optB86b-vdW predicts that CsIrSe2 in P-3m1 (fixed CsIrS2 cell) has a frequency of the lowest Γ-point optical mode (negative values denote imaginary frequencies) of 71.80 cm^-1.

r2SCAN predicts that Sr5Ga in P4/mmm has a mass density of 3.029 g/cm3, a mean NN distance of 3.738 Å, an a of 4.078 Å, a c of 16.74 Å and an average Sr-site bond length (first coordination sphere) of 4.126 Å.

SevenNet-l3i5 (machine-learned potential) gives LuCuO2 in P6_3/mmc a C44 of 12.25 GPa and a Poisson's ratio from the Hill-averaged bulk and shear moduli of 0.371.

HISS gives CaMnF6 in R-3 a volume of 16 Å³/atom.

r²SCAN+rVV10 predicts that Al2NP in R3m has an E_form of -0.8 eV per atom.

PET-OMat-S (machine-learned potential) predicts that SrScNiAs2 in I-4m2 has a K0 of 54 GPa.

HSE06 predicts that InAl2 in R-3m (remark: doubtful) has a Fermi velocity averaged over the Fermi surface of 11.69 10⁵ m/s.

r2SCAN predicts that Sc2AlN3 in C2/m has a volume of 10 Å³/atom.